ScOCl (Pmmn): calculated and measured properties

### Formation energy
| source | value | notes |
|---|---|---|
| experiment | -957.3 kJ/mol, or -3.307 eV/atom | formation enthalpy, 298 K |
| r²SCAN+D3(BJ) | -3.324 eV/atom | calculated |
| vdW-DF3-opt2 | -3.188 eV/atom | calculated |
| optB86b-vdW | -3.179 eV/atom | calculated |
| rev-vdW-DF2 | -3.156 eV/atom | calculated |
| rVV10 | -3.17 eV/atom | calculated |
| HSE06+D3 | -3.224 eV/atom | calculated |
| DFT-r2SCAN | -3.272 eV/atom | calculated |
| SevenNet-l3i5+D3(BJ) (machine-learned potential) | -3.054 eV/atom | calculated |
| r²SCAN+rVV10 | -3.326 eV/atom | calculated |
| r²SCAN+D4 | -3.324 eV/atom | calculated |